{"compound": "MgSe", "space_group": "R3m, #160", "expt.": "MgSe (zincblende, F-43m): band gap 4.0 eV", "method": "HSE12", "theoretical electronic band gap [eV]": 4.0}
{"compound": "BiSeO", "space_group": "I4/mmm, #139", "system": "uniaxial strain ε = -1% along [001]", "method": "PBEsol", "frequency of the lowest Γ-point optical mode (negative values denote imaginary frequencies) [1/cm]": 52.79}
{"compound": "Ti5VC3N3", "space_group": "P3m1, #156", "method": "PBEsol", "theoretical electronic band gap [eV]": 0.0}
{"compound": "MgSc2HfO6", "space_group": "R3, #146", "method": "LDA", "relative permittivity ε_r (electronic contribution, averaged over directions)": 4.422, "n_∞ (orientational average)": 2.103, "optical birefringence (extraordinary minus ordinary)": -0.071}
{"compound": "RbRhTe2", "space_group": "P-3m1, #164", "method": "PBEsol", "bulk elastic modulus [GPa]": 46}
{"compound": "Mg2AsN3", "space_group": "Cmc21", "method": "r2SCAN", "bulk elastic modulus [GPa]": 144}
{"compound": "Al5Sb3Te3", "space_group": "Pmm2, #25", "method": "PBEsol", "enthalpy of formation [eV atom⁻¹]": -0.2}
{"compound": "Hf3ZrCN3", "space_group": "Pm-3m", "method": "r2SCAN", "remark": "without LO-TO splitting", "highest Γ-point phonon frequency [1/cm]": 571}